First-principles data

PBEsol predicts that As_Ag in AlAgS2 (P3m1) (1/9 substitution) (remark: doubtful: the moment doesn't fit the electron count, so bands are partly filled on this k-mesh) has a net spin magnetisation per cell of 1.85 μB and a highest spin magnetic moment among all atomic sites of 0.376 μB.

HSE06 gives Ti5Se4 (I4/m) (remark: doubtful: it includes the strain energy of another functional's geometry) an E_f of -1.16 eV per atom.

PBEsol predicts that Ru_Nb in ilmenite-type NbLiO3 (1/8 substitution) has a net spin magnetisation per cell of 3 μB and a highest spin magnetic moment among all atomic sites of 1.541 μB.

PBEsol gives Y5ScP2As3Sb (Cm) an E_f of -1.48 eV per atom.

r²SCAN+rVV10 gives Cl_Se (site 2 of 3) in MoZrSe3Te (P3m1) (1/12 substitution) a density of states within about 0.4 eV of the Fermi energy of 0.496 states/eV per atom.

MS-B86bl predicts that Vac_K× (site 1 of 2) in PbCdK2O4 (P2/m) (supercell of 32 atoms) has a net spin magnetisation per cell of 1 μB and a highest spin magnetic moment among all atomic sites of 0.140 μB.

r2SCAN predicts that Te_i× in Zn4CdMgTe6 (Pmm2) (supercell of 24 atoms) has a displacement d_max of the most displaced host atom of 1.464 Å.

rVV10 predicts that Cd_Bi in BiSb5Te9 (P3m1) (1/4 substitution) has a calculated maximum gap around the Fermi energy of 0.218 eV and a calculated E_LUMO − E_HOMO of 0.000 eV.

LDA predicts that Ti3Cu3O (Fd-3m) has a density of states within about 0.4 eV of the Fermi energy of 0.906 states/eV per atom.

PBEsol predicts that the (101) face of PtV8 (I4/mmm) (t_film = 8.6 Å) has an electron work function of 3.81 eV.

PBEsol predicts that Zr_Ti in TiLa3Sb5 (P6_3/mcm) (1/4 substitution) has a ΔE_sub of -0.48 eV.

vdW-DF3-opt2 predicts that Pb substituting for Mo in Ti3Mo3Al2 (R32) (1 in 12) has a density of states within about 0.4 eV of the Fermi energy of 1.001 states/eV per atom.

HSE06 gives the (001) face of Au2BaSiSe4 (I222) (t_film = 8.2 Å) a specific surface energy of 0.22 J/m2.

vdW-DF-cx predicts that an ultrathin sheet of MoVPtSe6 (Cm) (number of layers: 2) has a density of states within about 0.2 eV of the Fermi energy of 0.442 states/eV per atom.

PET-OMAD-S (machine-learned potential) predicts that Zn3Cd3S2Se4 (Pm) has an average volume per atom of 24.0 Å³/atom.

r2SCAN predicts that the (010) face of RbCsHOCl (Cm) (t_film = 6.5 Å) has a vertical distance between the film's topmost and bottommost nuclei of 5.603 Å and a shortest interatomic distance of 0.963 Å.

r2SCAN predicts that the (010) face of NbAlSc2O7 (Cm) (t_film = 4.4 Å) has a VBM depth below vacuum of 5.81 eV.

r²SCAN+SOC predicts that Ga_Si in RhLa2Si3 (P6/mmm) (1/12 substitution) has a density of states within about 0.4 eV of the Fermi energy of 0.462 states/eV per atom.

r2SCAN predicts that the (11-20) face of ZnRh2Ba (R-3m) (t_film = 8.8 Å) has a density of states within about 0.2 eV of the Fermi energy of 0.899 states/eV per atom.

BEEF-vdW predicts that Zn_Pt (site 2 of 3) in AlPt5 (C2/m) (1/30 substitution) (remark: doubtful: it includes the strain energy of another functional's geometry) has a ΔE_sub of -0.79 eV.

r²SCAN+D3(BJ) gives the (110) face of SnPdScLi (F-43m) (t_film = 11.4 Å) a specific surface energy of 1.51 J/m2.

r2SCAN predicts that CdAcPO (P4/nmm) has a cell length a of 4.266 Å, a lattice parameter c of 9.364 Å, a D_calc of 7.529 g/cm^3, a nearest-neighbor distance averaged over all atoms of 2.588 Å and an average distance between P and its 4 nearest neighbours of 2.698 Å.

PBEsol+SOC predicts that Ti_i× in SnTiBa2O6 (Fm-3m) (supercell of 40 atoms) has a net spin magnetisation per cell of 1.991 μB, a highest spin magnetic moment among all atomic sites of 0.926 μB and a largest absolute orbital contribution to an atom's magnetic moment of 0.012 μB.

r²SCAN+D3(BJ)-ATM predicts that the (001) face of VLaO4 (I4_1/a) (t_film = 11.9 Å) has a VBM depth below vacuum of 7.06 eV.